Computed values

free-standing (001) slab of polar orthorhombic (Pca21) ZrO₂ with 6 cation layers, polar axis along c, 1×2 supercell (53 Å²) with 2 OH⁻ adsorbed on the positive surface and 2 H⁺ on the negative surface, 1 Be substituting for Zr and 1 oxygen vacancy, dopants in the outermost cation layer of the negative polar surface by PBEsol on r2SCAN+rVV10 geometries (remark: not checked against measurements) -> incorporation energy per Be dopant from wurtzite BeO, with monoclinic ZrO₂ as by-product 0.128 eV per Be